MgAg2F8 in #97 | DFT (LDA) (remark: doubtful) | electron effective mass 1.67 m_e
AlAsO4 in C2221 | hybrid DFT (HSE06) | calculated band gap 6.20 eV
AuFeClBr3 in #1 | DFT (r2SCAN) (remark: doubtful: it includes the strain energy of another functional's geometry) | formation energy -0.65 eV/atom
YFe2Al2 in I4/mmm, no spin | DFT-PBEsol | density of states within about 0.4 eV of the Fermi level 1.147 states/eV per atom | energy relative to the ferromagnetic start 18.77 meV per Fe atom
Fe6GaTl in #123 | WC (remark: doubtful: it includes the strain energy of another functional's geometry) | formation energy 0.17 eV/atom
Hf2TiGe in #63 | DFT-PBEsol (remark: without LO-TO splitting) | highest zone-center phonon 236 cm-1
Sc2InS in #166, +3% uniaxial strain along [1-100] | r²SCAN+D3(BJ)-ATM | calculated band gap 0.00 eV
MgCd7SeTe7 in #25 | SevenNet-0 (machine-learned potential) (remark: without LO-TO splitting) | highest zone-center phonon 231 cm-1
Sr2Fe2O5 in #57 | DFT (r2SCAN) | magnetic moment 1.05 μB/atom
TaV2Mo3 in #139, on the lattice of TaNb2Mo3 | r²SCAN+SOC | calculated band gap 0.00 eV
GaAlBAs3 in #8 | DFT (r2SCAN) (remark: doubtful: the result may have an error that comes from the set-up or the analysis) | mean distance from the As site to its first shell of neighbours 2.250 Å
BaCuZn3 in #221 | MACE-MPA-0 (machine-learned potential) | longitudinal speed of sound in a polycrystal 3.406 km/s | transverse speed of sound in a polycrystal 1.879 km/s | elastic Debye temperature 219.0 K
WInO4 in Cmmm | DFT (r2SCAN) | volume 12.1 Å³/atom
Cs2NaGaBr6 in #225, on the lattice of Cs2NaInBr6 | DFT-PBEsol | Poisson's ratio (Hill average) 0.250 | longitudinal speed of sound in a polycrystal 2.396 km/s | transverse speed of sound in a polycrystal 1.383 km/s | elastic Debye temperature 141.1 K
W2CoPt2Ni in #99 | DFT (r2SCAN) | density of states within about 0.2 eV of the Fermi level 0.668 states/eV per atom | spin polarisation near the Fermi level -19.05 % | shear modulus (Hill average) 125.8 GPa | Young's modulus (Hill average) 325.1 GPa | elastic constant C11 499.1 GPa | elastic constant C12 61.49 GPa
Ge4SnSTe4 in #166, at 1 GPa | PET-OMAD-S (machine-learned potential) | volume 24.7 Å³/atom
LaCu2BiO2Te2 in #35, Cmm2 order | SOGGA (remark: doubtful: it includes the strain energy of another functional's geometry) | energy relative to the P4mm order -4.196 meV/atom
LiNaPb2Cl6 in R3, R3 order with 12% unlike pairs | DFT (r2SCAN) | formation energy -1.61 eV/atom
SbGaO2Se in #99, -0.75% biaxial strain in the (001) plane | MS2 | volume 16.2 Å³/atom
Ge7Si5 in #6 | DFT (r2SCAN) | volume 21.6 Å³/atom
V5W3 in P4/mmm | SevenNet-l3i5 (machine-learned potential) | volume 14.3 Å³/atom
Sc3AlN4 in Cmmm | DFT (r2SCAN) | energy relative to the P21/m order 18.60 meV/atom
VHf2SeS5 in #8 | rVV10 | magnetic moment 0.11 μB/atom
Cu6BiSn in P-6m2 | DFT (LDA) (remark: doubtful: it includes the strain energy of another functional's geometry) | formation energy 0.11 eV/atom